{"compound": "Sc₄O", "space_group": "Cmce", "method": "PBEsol", "B_0 [GPa]": 76}
{"compound": "Y₃ScPt₁₂", "space_group": "P4/mmm", "system": "calcium at the yttrium position (Ca(Y)) (site 2 of 2), site fraction 1/6", "method": "PBEsol", "density of states within about 0.4 eV of the Fermi energy [states/eV per atom]": 0.655}
{"compound": "ordered Ba₀.₅Ca₁.₅CoNaN", "space_group": "Fmmm", "method": "r²SCAN", "computed band gap [eV]": 0.00}
{"compound": "ZrNb₄CrC₆", "space_group": "P2/m", "system": "neutral niobium monovacancy (V(Nb)) (site 2 of 2), 24-atom simulation cell", "method": "r²SCAN", "remark": "not the ground state", "density of states within about 0.4 eV of the Fermi energy [states/eV per atom]": 0.293, "spin polarization near the Fermi level [%]": 20.91, "M_tot per cell [μ_B]": 3.812, "largest on-site spin moment [μ_B]": 2.178}
{"compound": "NaGeBiTe₃ (11-20) surface", "space_group": "P3m1", "system": "film 8.6 angstroms in thickness", "method": "PBEsol", "surface energy per unit area [J/m^2]": 0.34}
{"compound": "CuPd₁₅Ag₂₀", "space_group": "Cm", "method": "optB88-vdW", "density of states within about 0.4 eV of the Fermi energy [states/eV per atom]": 0.399}
{"compound": "Ag₃Pd₃Sn₂", "space_group": "Pmm2", "method": "SevenNet-0 (machine-learned potential)", "average volume per atom [Å³/atom]": 17.7}
{"compound": "NaLi₂Lu₃Rh₃Sb₃", "space_group": "Imm2", "method": "PBEsol", "remark": "doubtful", "static relative permittivity": 29.3}
{"compound": "HfZrCS", "space_group": "P6₃mc", "system": "bromine at the sulfur position (Br(S)), site fraction 1/8", "method": "r²SCAN", "density of states within about 0.4 eV of the Fermi energy [states/eV per atom]": 0.250}
{"compound": "BaAgGaGe2", "space_group": "I-4m2", "method": "r²SCAN", "a-axis lattice constant [Å]": 4.647, "lattice constant c [Å]": 10.60, "crystal density [g/cm^3]": 6.678, "mean nearest-neighbor separation [Å]": 2.801, "minimum nearest-neighbour distance [Å]": 2.539}
{"compound": "PdZn₃ (111) surface", "space_group": "Pm-3m", "system": "film 4.4 angstroms in thickness", "method": "OFR2", "remark": "doubtful", "density of states within about 0.2 eV of the Fermi energy [states/eV per atom]": 0.449}
{"compound": "Ru₂Co₂NiSi₁₀", "system": "slab cut parallel to the (110) plane, slab thickness of about 9 Å, indexed in the ordered cell, Co atoms nearest the surface replaced with V", "method": "vdW-DF", "density of states within about 0.2 eV of the Fermi energy [states/eV per atom]": 0.416, "spin polarization near the Fermi level [%]": 11.65, "largest on-site spin moment [μ_B]": 1.553}